First-principles data

| Formula | Symmetry | System | Method | Remark | Result |
|---|---|---|---|---|---|
| bare W(110) | - | C atom (bonded to H, N and C, and to W of the surface; one of 2 alike) of intact adsorbed imidazole, coverage 0.88 per nm² | r2SCAN ΔSCF on r2SCAN+rVV10 geometries | its lab check passed, but had no case like this | core-level C 1s binding energy (from the Fermi level, calibrated to one measured line) 284.66 eV |
| gaseous SiF3(OEt) | - | name: ethoxytrifluorosilane | ωB97X-D3(BJ) | - | Hirshfeld charge on the Si atom 0.65 e; Hirshfeld charge on each F atom -0.19 e; Hirshfeld charge on the ethoxo ligand -0.09 e |
| TaN | P-6m2 | free-standing 1.17 nm thick (11-20) film, 8 atomic layers, 300 K, current along [1-100] | r²SCAN | not checked against measurements; magnetic here, unlike the bulk, perhaps spuriously; functionals differ widely on its moments; another spin state competes | ballistic conductance per width (Fermi level shifted by -0.2 eV) 3.37 G₀/nm; ballistic conductance per width (Fermi level shifted by -0.1 eV) 3.03 G₀/nm; ballistic conductance per width (Fermi level shifted by +0.1 eV) 2.24 G₀/nm; ballistic conductance per width (Fermi level shifted by +0.2 eV) 2.01 G₀/nm |
| the gas-phase ion-pair formation e⁻ + Mn(OH)(CO)3 → Mn(OH)(CO)2⁻ + CO⁺ + e⁻ | - | - | r2SCAN-D4//ωB97X-D3(BJ) | not checked against measurements; the double hybrid and the other functionals disagree; a ground state's spin is unsure | thermochemical threshold energy at 0 K 14.25 eV |
| the reaction SiClF* → SiCl* + F* on Si-terminated Mo5Si3(110) | - | - | harmonic transition-state theory on optB88-vdW//rev-vdW-DF2 | the same calculation in rev-vdW-DF2 missed its lab check on barriers | log10 of the forward rate constant in s⁻¹ (200 °C) 3.2; log10 of the forward rate constant in s⁻¹ (300 °C) 4.8; log10 of the forward rate constant in s⁻¹ (400 °C) 5.9; log10 of the backward rate constant in s⁻¹ (300 °C, per site at unit coverages) 8.3 |
| SiCl2(ads) → SiCl(ads) + Cl(ads) on the Mo(111) surface | - | - | r2SCAN+rVV10//rev-vdW-DF2 | not checked against measurements | reaction energy (each species adsorbed separately) -1.48 eV |
| self-trapped holes (peroxide, charge state +2) in amorphous In-Ga-O (In:Ga = 1:1) | - | within a few Å of a VBM O site, initial bond lengths: O–Ga 1.85 Å, O–In 2.02 and 2.22 Å | r²SCAN | a learned potential made the glass; not checked against measurements, and a related check on crystals missed; a single hole may be bound too weakly; one site in one model | transition level below conduction band (+2/+1) 0.98 eV; transition level above valence band (+2/+1) 0.59 eV |
| β-Ga2O3 | C2/m | Al on Ga's site, on the 4i site with 4 O neighbours at a mean 1.85 Å | r2SCAN with HSE06 band edges | - | only stable charge 0.00 e |